DFT results

* Al2Ru5 in R-3m, on the lattice of Fe5Al2: DFT-PBEsol net magnetic moment μ 0.17 Bohr magnetons per atom
* ZnMg3Se4 in Amm2, -2% biaxial strain in the (010) plane: CHGNet 0.3.0 (machine-learned potential) E_strained − E_unstrained 2.522 meV per atom, average in-plane stress (tensile positive) -0.717 GPa